Simulation summary

When manganese replacing zirconium in m-ZrO2 (charge 0, spin 3/2, about C1 symmetry, nucleus: O with 1 Mn at 2.03 Å and 3 Zr at 2.17 to 2.31 Å, 2.03 Å from the atom with the most spin) is calculated with DD-PBE0 on HSE06 geometries, the ¹⁷O A_iso is -0.27 MHz, the ¹⁷O dipolar hyperfine coupling T (A∥ = a_iso + 2T) is 2.08 MHz, the ¹⁷O NQCC is -2.81 MHz and the site spin magnetisation (Voronoi-cell integration) is -0.013 electrons.